C_O + H near the interface of amorphous Al2O3 on amorphous InGa3Zn2O8, 5.9 Å into the amorphous InGa3Zn2O8 from interface 1 by hybrid DFT (HSE06) (remark: one site in one model; includes a wider rearrangement of the stack; an unsure charge correction; the passivant doesn't stay bonded at the defect; its depth differs with its charge; not checked against measurements) -> H binding energy relative to interstitial H 5.5 Å into a-InGa3Zn2O8, positive if bound, EF at the VBM of a-InGa3Zn2O8 -0.42 eV, binding energy relative to interstitial H 5.5 Å into amorphous InGa3Zn2O8, bound positive, midgap Fermi level of amorphous InGa3Zn2O8 -0.42 eV, hydrogen binding energy with respect to interstitial H 5.5 Å into amorphous InGa3Zn2O8 (positive = bound), Fermi level at the conduction-band minimum of amorphous InGa3Zn2O8 -0.42 eV
amorphous InGaZnO4 surface model (OH coverage = 6.9 nm⁻²), band of the O-H stretch of weakly hydrogen-bonded OH bonded to two Zn (one mode per cell) at the reacting site after the step O-H* + HfCl4 → O-HfCl3* + HCl, 1.2 nm² cell by r2SCAN+rVV10 (remark: such values missed their lab check in r2SCAN+rVV10; one small patch, and a learned potential made the glass; the product may have lower forms; rough for a hydrogen-bonded group) -> anharmonic wavenumber ν̃_anh (Morse approximation) 3518 cm⁻¹
pyridine adsorbed on α-cristobalite SiO2(101) with 4.9 OCH3 per nm², coverage 0.61 per nm², intact by r2SCAN+rVV10 (remark: distant slab atoms move, so it may depend on the cell's size) -> Q_Bader(adsorbate), net 0.01 e, vacuum level shift upon adsorption 0.49 eV
amorphous In-Ga-Zn oxide (In:Ga:Zn = 1:2:1), Zn atom (bonded to 5 O at 1.96 to 2.17 Å), defect-free, quenched sample 8 by r2SCAN with semicore states (remark: such values missed their lab check; a learned potential made the glass) -> ⁶⁷Zn quadrupole coupling C_Q (eQV_zz/h) -17.5 MHz
gaseous GaBrI, name: bromoiodogallium by binary-encounter-Bethe (BEB) theory on G0W0 levels//ωB97X-D3(BJ) (remark: not checked against measurements) -> total electron-impact ionization cross section at 10 eV 0.164 Å², total electron-impact ionization cross section at 12 eV 1.35 Å², total electron-impact ionization cross section at 15 eV 3.87 Å², total electron-impact ionization cross section at 20 eV 7.20 Å², total electron-impact ionization cross section at 30 eV 10.8 Å², total electron-impact ionization cross section at 50 eV 13.0 Å²
dissociation of adsorbed CH2N into CH2* and N* on Al-terminated Ni2Al3(10-11) by optB88-vdW//rev-vdW-DF2 (remark: not checked against measurements) -> reaction energy E_rxn, non-interacting separate adsorbates -1.28 eV
aqueous cleavage of the Si-H bond of Si(OSiH3)(SiH3)2-H (a cluster model of silicon's native oxide) by HF with H3O⁺, 3 further explicit waters, etchant at 1 mol/L, its parts already together, associative path by r2SCAN-D4/SMD//B3LYP-D4 (remark: this method missed its lab check) -> Gibbs free energy barrier at 25 °C (largest rise from the reactants or any preceding minimum) 70.8 kJ mol⁻¹, log10 of the Eyring rate constant per bond (s⁻¹) at 25 °C and 1 M preassociated etchant 0.4
V_Ga + 3 H near the Al2SiO5/GaN(0001) interface, 3.5 Å into the GaN from interface 1, the Ga face, (0001), of GaN against Al2SiO5 by DFT (r2SCAN) (remark: one site in one model; the defect moves or rebonds away from this site; includes a wider rearrangement of the stack; not checked against measurements) -> binding energy (positive if bound) relative to 3 separate atoms of interstitial H 5.1 Å into the GaN (Fermi level at mid-gap of GaN) 9.74 eV